{"compound": "interstitial tin impurity in amorphous hydrogenated carbon (a-C:H, 36% H)", "system": "energetically preferred site of each cell, arithmetic mean over cells", "method": "DFT-r2SCAN", "remark": "not checked against measurements; the glass is a bond-switching model; charge or spin leaves the guest in some cells; inside a band", "E(+2/+1) - E_VBM [eV]": -1.19, "E(+1/0) - E_VBM [eV]": -0.06}
{"compound": "bulk InF3 crystal", "space_group": "R-3c", "system": "etch reaction InF3(s) + 3 H2O(g) → In(OH)3(g) + 3 HF(g)", "method": "HSE06-D3(BJ)//r2SCAN+rVV10", "remark": "only r2SCAN+rVV10 has a lab check's verdict", "overall reaction energy, normalised to the number of atoms removed [eV]": 4.13}
{"compound": "monoclinic HfO2", "system": "carbon-strontium pair (CO–SrHf), lowest formation energy configuration for each q", "method": "DFT-HSE06", "remark": "the pair may not be bound; the supercell may bias an open shell's anisotropy; its two charges lie on unlike sites or axes; not checked against measurements", "ε(-2/-3) − E_VBM at ΔV/V = -1.5% (hydrostatic) [eV]": 4.067, "ε(-2/-3) − E_VBM at ΔV/V = +1.5% (hydrostatic) [eV]": 3.917, "thermodynamic transition level ε(-2/-3) relative to the valence band maximum under -2% biaxial strain in the (001) plane [eV]": 4.270, "defect level E(-2/-3) − Ev, uniaxially stressed along [100] to -1% strain [eV]": 4.100, "defect level E(-2/-3) − Ev, uniaxially stressed along [100] to +1% strain [eV]": 3.853}
{"compound": "4H-SiC (P63mc) with Tl on 1.56% of the C sites (7.6×10²⁰ cm⁻³)", "system": "periodic array of neutral dopants, site beside 4 Si (hexagonal), at the undoped r2SCAN lattice, site symmetry 3m, no spin-orbit coupling", "method": "HSE06 on r2SCAN geometries", "remark": "not checked against measurements; another form is close in energy, and other methods may prefer it", "calculated mean energy of the lowest minority-spin Tl p level in the gap (above the valence band edge) [eV]": 1.42, "calculated bottom of the lowest minority-spin Tl p level in the gap (above the valence band edge) [eV]": 1.39, "calculated top of the lowest minority-spin Tl p level in the gap (above the valence band edge) [eV]": 1.43, "filling of the lowest minority-spin Tl p level in the gap [%]": 100, "share on Tl of the lowest minority-spin Tl p level in the gap [%]": 31}